crystal  symmetry  case  functional  remark  result
ScB₂N₃  C2/m, #12  keeping the AlB₂N₃ lattice  r²SCAN+rVV10  doubtful: the cells may differ in a second way, such as a distortion that only some of them made, so their differences needn't come from the stated change  electron effective mass 0.86 mₑ
TaYBa₂F₁₂  C222, #21  -  PET-MAD-S 1.6 (machine-learned potential)  -  mean atomic volume 15.4 A^3/atom
SiBr₃ (disilicon hexabromide)  C2/m, #12  -  LDA  -  lowest zone-center optical phonon frequency (negative if imaginary) 23.19 cm-1
Sn2GeC  P-4m2  -  GGA-PBE  -  ρ 5.944 g/cm3; average nearest-neighbor distance ⟨dNN⟩ 2.381 Å; length of lattice vector a 3.956 Å; unit-cell parameter c 5.748 Å; mean bond length between the Sn site and its 2 nearest neighbours 2.309 Å
CoIr2Si6  Immm  -  GGA-PBE  -  mean atomic volume 14.7 A^3/atom
SbTaF8  Cmmm  -  PET-MAD-S 1.6+D3(BJ) (machine-learned potential)  -  Hill-averaged shear modulus GH 19.00 GPa; aggregate Young's modulus Y (VRH) 47.84 GPa; VRH Poisson's ratio 0.259
SnGe₂Te₃  Cm, #8  -  HSE06@PBE  -  calculated lowest direct bandgap 0.585 eV
GaInSe₂  P3m1, #156  -1.5% strain applied along the [112̄0] axis  PET-MAD-S 1.6+D3(BJ) (machine-learned potential)  -  E_strain 1.519 meV per atom; uniaxial stress (+ tensile, − compressive) -1.195 GPa
Zn₂Be  Amm2, #38  (100)-plane biaxial strain: -1%  GGA-PBE  -  mean density of states in a window of roughly ±0.2 eV centred on EF 0.192 states/eV per atom; E_strain 1.541 meV per atom; mean in-plane stress (negative in compression) -1.585 GPa
AlPdZn₂  F4̄3m, #216  -  PET-MAD-S 1.6 (machine-learned potential)  -  lowest zone-center optical phonon frequency (negative if imaginary) 99.34 cm-1
MnLiCs₂C₆N₆  Fm3̄m, #225  -3% strain applied along the [110] axis  LDA  doubtful  mean density of states in a window of roughly ±0.4 eV centred on EF 0.233 states/eV per atom; degree of spin polarisation around EF -99.94 %
SnZnSeTe  R3m, #160  -  GGA-PBEsol  -  E_f -0.29 eV atom⁻¹